Computed values

Task: estimate the transition-state theory on optB88-vdW//r2SCAN+rVV10 (no better than guessing on published processes) result for the initial uptake of bis(ethylcyclopentadienyl)ruthenium after the inhibitor N,N-dimethylaniline (100 Pa; a layer with a one-molecule gap in each cell wherever it stays) on bare Ru(0001) versus amorphous Si3N4 with surface densities of 4.3 nm⁻² NH2 and 4.3 nm⁻² NH (precursor supplied at 10 Pa) (remark: r2SCAN+rVV10 missed its lab check on sticking probabilities; first steps on ideal surfaces, not a film's selectivity; one patch of a glass that a learned potential made; the slab has a lower form; this approach missed its lab check on selectivity; uptake on Ru(0001) is rough; uptake on Si3N4 is rough).
Answer: log10 of the Ru(0001)/Si3N4 uptake rate ratio at 150 °C 20.4, log10 of the Ru(0001)/Si3N4 uptake rate ratio at 250 °C 17.5 and log10 of the Ru(0001)/Si3N4 uptake rate ratio at 350 °C 15.5